Computed values

| compound | space group | case | method | remark | result |
|---|---|---|---|---|---|
| ordered Hf0.5Zr0.5O2 | Pc | La_{Hf}-H_{i}, polar orthorhombic phase, Hf and Zr in alternate (001) planes, charge +1, spin 1/2, about C1 symmetry, nucleus: La with 8 O at 2.30 to 2.94 Å and 1 H at 2.92 Å, part of the defect, 2.31 Å from the atom with the most spin | r²SCAN on HSE06 geometries | a lower, rearranged state exists; the isotropic part lacks core polarization | A_iso(¹³⁹La) 137 MHz; lanthanum-139 axial hyperfine parameter b (with A∥ = a + 2b) 51.3 MHz |
| one niobium atom on an unsupported GaSe monolayer with one selenium vacancy on the upper side | - | - | HSE06+rVV10 on r²SCAN+rVV10 geometries | not checked against measurements; assumes that the spin changes freely; leaving the opening costs more | energy barrier for passing through the monolayer from its lowest-energy site 3.72 eV |
| HCOOH* → CHOH* + O* on Ru(0001) precovered with 5.9 CH3/nm² | - | 1.02 nm² cell | harmonic transition-state theory on RPBE//rev-vdW-DF2 | - | log10 k_fwd (s⁻¹) at 200 °C -0.6; log10 k_fwd (s⁻¹) at 300 °C 1.6; log10 k_fwd (s⁻¹) at 400 °C 3.2 |
| interstitial C near the interface of nitrided SiO2 on 4H-SiC(11-20) | - | 0.9 Å into the 4H-SiC from interface 2, bonded to 1 C + 2 Si at charge +2, bonded to 4 Si at charge -2 | HSE | one site in one model; a metastable level; the defect moves or rebonds away from this site; not converged with the cell's size; this method missed its lab check; includes rebonding | ε_vert(0 → -1) − E_VBM of 4H-SiC 3.61 eV; reorganization energy in the final charge state, q = 0 → -1 1.10 eV; ε_vert(-1 → 0) − E_VBM of 4H-SiC 0.68 eV; reorganization energy in the final charge state, q = -1 → 0 1.84 eV; ΔQ (0/-1) 7.9 amu^½ Å |